DFT results

Task: estimate the scalar-relativistic r2SCAN result for an isolated pair of neutral As and Ta atoms (lowest electronic state found).
Answer: highest occupied orbital energy (0.8 Å apart) -4.26 eV, highest occupied orbital energy (0.9 Å apart) -3.53 eV, highest occupied orbital energy (1 Å apart) -4.39 eV, highest occupied orbital energy (1.1 Å apart) -3.63 eV, highest occupied orbital energy (1.2 Å apart) -4.02 eV and highest occupied orbital energy (1.3 Å apart) -3.72 eV

Q: What does r2SCAN+rVV10//rev-vdW-DF2 give for the elementary step HCOOH* + O* → HCOO* + OH* on Mo(111) (remark: the same calculation in rev-vdW-DF2 missed its lab check)?
A: The activation barrier from the separately adsorbed reactants is 0.03 eV.

Task: estimate the r2SCAN-D4/SMD//B3LYP-D4 with no outer waters result for the aqueous-phase conversion of [RuF5(H2O)]²⁻ to [RuF6]³⁻ by uptake of F⁻ and loss of H2O (remark: the same calculation in ωB97M-V/SMD missed its lab check; the method's mean absolute error on like measurements is 8.8 log units).
Answer: log10 of the binding constant at 25 °C 4.8

Task: estimate the HSE06 on r2SCAN geometries result for an In atom (bonded to 6 O; to 5 O without the defect; 3.92 Å from the defect) at an O vacancy (charge 0; the missing O was bonded to 2 In and 1 Ga; nearest metals Ga at 1.6 Å, In at 2.0 Å, In at 2.6 Å, In at 2.9 Å and In at 3.7 Å) in a-In-Ga-O (cation ratio In:Ga = 3:1) (remark: such values missed their lab check, which had only other elements; a learned potential made the glass).
Answer: quadrupole coupling C_Q of ¹¹⁵In 121 MHz

Task: estimate the rev-vdW-DF2//r2SCAN+rVV10 result for the reaction [C5H14NSi]* + Hf(MeCp)2Me(OMe) → Me* + [C5H14NSi]Hf(MeCp)2(OMe)* (Hf(MeCp)2Me(OMe) = methoxo(methyl)bis(methylcyclopentadienyl)hafnium) at a full inhibitor layer of (dimethylamino)trimethylsilane (bound by SiMe3(NMe2) → SiC5H14N* + ½ H2; 2.0 per nm²) on W(110) (clean surface) (1.48 nm² cell) (remark: not checked against measurements; from a constrained structure, not a true saddle).
Answer: transition-state energy (relative to the separated reactants) 1.71 eV and activation barrier (from the adsorbed state) 2.25 eV

Q: What does scalar-relativistic LDA give for an isolated pair of neutral Ge and Br atoms (lowest electronic state found, relative to the separate atoms) (remark: not checked against measurements)?
A: The interaction energy (0.25 Å apart) is 11302.0 eV, the interaction energy (0.3 Å apart) is 7323.6 eV, the interaction energy (0.35 Å apart) is 4870.7 eV, the interaction energy (0.4 Å apart) is 3399.2 eV, the interaction energy (0.45 Å apart) is 2429.3 eV and the interaction energy (0.5 Å apart) is 1767.6 eV.

Task: estimate the HSE06 on r2SCAN geometries result for an O atom (neighbours Ga at 1.86 Å (which has 4 O), Zn at 1.91 Å (4 O), Zn at 2.10 Å (5 O), Ga at 2.29 Å (5 O); 2.37 Å from the defect) at an O vacancy (charge +2; the missing O was bonded to 2 In, 1 Ga and 1 Zn; nearest metals Ga at 2.2 Å, Zn at 2.4 Å, In at 2.4 Å, In at 3.0 Å and Zn at 3.4 Å) in amorphous InGaZnO4 (remark: such values missed their lab check; a learned potential made the glass).
Answer: quadrupole coupling C_Q of ¹⁷O -3.27 MHz and field-gradient asymmetry η 0.46

Task: estimate the r2SCAN result for GaN (P63mc) with Zn on 2.78% of the Ga sites (1.2×10²¹ cm⁻³) (periodic array of neutral dopants, at the undoped r2SCAN lattice, no spin-orbit coupling) (remark: not checked against measurements).
Answer: shift of the valence band edge on doping (aligned at the host's cores) 0.146 eV, spectral weight kept by the valence band edge 81 %, share of the valence band edge on Zn 5.9 %, shift of the conduction band edge on doping (aligned at the host's cores) 0.065 eV, spectral weight kept by the conduction band edge 100 % and share of the conduction band edge on Zn 0.7 %

Q: What does r2SCAN+rVV10 give for the etch step (*O)3Si(OH) + HF(g) + H2O(g) → (*O)3SiF + H2O(g) + H2O(g) (HF replacing OH, with H2O as the proton's relay) on amorphous SiO2 surface bearing 1.4 free OH groups per square nanometer (at the Si that starts bonded to O at 1.62, O at 1.64, O at 1.64 and O at 1.66 Å, whose 1.62 Å bond breaks, 1.45 nm² cell) (remark: one patch of a glass that a learned potential made; one site of one small amorphous model; other bonds change too; the surface is metastable, as it has a lower form)?
A: The calculated gap of the thin slab with its surface states (after the step, with any gaseous product gone) is 5.84 eV.

Task: estimate the optB88-vdW//rev-vdW-DF2 result for SiH2F* → SiH2* + F* on the Si-terminated C54-TiSi2(111) surface (remark: the same calculation in rev-vdW-DF2 missed its lab check).
Answer: activation barrier from the adsorbed reactant 0.31 eV

Task: estimate the r2SCAN result for Al_Mo-V_Mo pair in Al5Mo intermetallic [R-3c, No. 167] (remark: not checked against measurements; uses lower magnetic states in which it wasn't relaxed).
Answer: binding energy (positive if they attract) (Mo vacancy and Al on Mo's site) 0.09 eV

Task: estimate the transition-state theory on HSE06-D3(BJ)//r2SCAN+rVV10 result for the reaction O-H* + GaMe3 → O-GaMe2* + CH4 (first ligand exchange) on hydroxylated rutile SnO2(110) with 4.7 on-top OH and 4.7 bridging OH per square nanometre (1.29 nm² cell) (remark: r2SCAN+rVV10 missed its lab check on barriers; a higher saddle may lie on the way; sensitive to the slab's thickness).
Answer: log10 of the rate constant of crossing the barrier in s⁻¹ (from the adsorbed state, 400 °C) 9.5

Q: What does scalar-relativistic r2SCAN give for an isolated pair of neutral P and Rh atoms (lowest electronic state found, positive if the Rh end is positive)?
A: The dipole moment (0.2 Å apart) is 0.72 D, the dipole moment (0.25 Å apart) is -0.45 D, the dipole moment (0.3 Å apart) is -1.46 D, the dipole moment (0.35 Å apart) is -1.98 D, the dipole moment (0.4 Å apart) is -2.22 D and the dipole moment (0.45 Å apart) is -2.07 D.

Task: estimate the DD-r2SCAN result for the Al-O pair (Al_Si–O_i) in β-silicon nitride (in its lowest form at each charge) (remark: not checked against measurements).
Answer: transition level above valence band (+1/0) 0.60 eV, pressure coefficient of the transition level's height above the valence band (+1/0) -4 meV/GPa and pressure coefficient of the transition level's depth below the conduction band (+1/0) 19 meV/GPa

Q: What does r2SCAN+rVV10//rev-vdW-DF2 give for MoOBr2(ads) on Mo5Si3(110) with Si termination (remark: the same calculation in rev-vdW-DF2 missed its lab check on binding energies)?
A: The harmonic free energy of adsorption at 10 Pa (200 °C) is -2.86 eV, the harmonic free energy of adsorption at 10 Pa (300 °C) is -2.54 eV and the harmonic free energy of adsorption at 10 Pa (400 °C) is -2.23 eV.

Q: What does r2SCAN give for Hf/C co-doped Al0.75Sc0.25N (8.33% Hf on metal sites, 8.33% C on anion sites) constrained to the flat-layered hexagonal geometry (stress-free, one quasi-random Al32Sc12Hf4C4N44 cell) (remark: the same calculation in HSE06 missed its lab check)?
A: The calculated band gap (counting any defect levels) is 1.54 eV.